Compound, Space group, System, Method, Change of the net moment by a vacancy [μB]
MgCoHfO4, P4122, neutral O vacancy, r2SCAN+U, 0.00